Ir-Cu-Al compound IrCuAl2 (P4/mmm)
functional: DFT (LDA)
ΔHf: -0.61 eV per atom

A15 Mo3Ge (Pm-3n)
functional: DFT (PBEsol)
ΔHf: -0.20 eV per atom
measured: formation enthalpy = -21 kJ/mol

chalcopyrite copper gallium diselenide
functional: DFT (PBEsol)
ΔHf: -0.46 eV per atom
measured: formation enthalpy = -316.6 kJ/mol

calcium rhodium phosphide CaRh2P2 (I4/mmm)
functional: DFT (LDA)
ΔHf: -1.08 eV per atom

vacancy-ordered double perovskite cesium hexachlorostannate
functional: PET-OMat-S (machine-learned potential)
ΔHf: -1.72 eV per atom

Mo2CGe (P63/mmc)
functional: AM05
ΔHf: -0.17 eV per atom

hafnium ruthenium nickel silicide HfRuNiSi2 (I-4m2)
functional: DFT (r2SCAN)
ΔHf: -0.75 eV per atom

C1 Na1 O1 P1 (R3m)
functional: vdW-DF-C09
ΔHf: -0.50 eV per atom

Ba2 Br1 Cu1 O2 (R-3m)
functional: DFT (LDA)
remark: doubtful: it includes the strain energy of another functional's geometry
ΔHf: -2.26 eV per atom

B1 Ga1 P2 (P-4m2)
functional: DFT (PBEsol)
ΔHf: -0.20 eV per atom

TiTaCu2 (Pmmm)
functional: vdW-DF2
ΔHf: 0.05 eV per atom

Hf-Au compound Hf2Au (I4/mmm)
functional: RPBE
ΔHf: -0.44 eV per atom

LaAlGe (I41md)
functional: PET-OMat-S (machine-learned potential)
ΔHf: -0.71 eV per atom

Nb-W compound NbW (Pm-3m)
functional: PET-OMat-S (machine-learned potential)
ΔHf: -0.01 eV per atom

C1 Hf1 N1 Zr1 (P4/mmm)
functional: DFT (PBE)
ΔHf: -1.41 eV per atom

Al2PAs (I-42d)
functional: PET-OMAD-S (machine-learned potential)
ΔHf: -0.50 eV per atom